interstitial carbon at the 48.9° (1 -4 0)/(-10 -2 7) asymmetric Σ51 grain boundary in bcc Mo, ML-potential energy ranking 10 of 123 (1 = lowest energy), solute loading 0.81 atoms per nm²
functional: PBEsol + Landauer transport
remark: the same calculation in r2SCAN missed its lab check on pure metals' clean boundaries; the solute changed the boundary's structure
Δγ_GB (specific resistance change from the clean GB): -0.016 fΩ m²
specific resistance (resistance × area): 0.966 fΩ m²
mean probability of electron backscattering into the (1 -4 0) grain for incidence from that grain: 55.9 %
mean probability of electron backscattering into the (-10 -2 7) grain for incidence from that grain: 53.6 %
area-normalized Landauer conductance: 0.5669 ×10¹⁵ S/m²

Cl at the symmetric Σ11 (332)[1-10] tilt GB in face-centered cubic Cu, substitutional (Cu replaced), solute loading 0.83 atoms per nm²
functional: PBEsol + Landauer transport
remark: the same calculation in r2SCAN missed its lab check on pure metals' clean boundaries; may not be converged
Δγ_GB (specific resistance change from the clean GB): 0.088 fΩ m²
specific resistance (resistance × area): 0.270 fΩ m²
R̄: 23.3 %
area-normalized Landauer conductance: 0.8610 ×10¹⁵ S/m²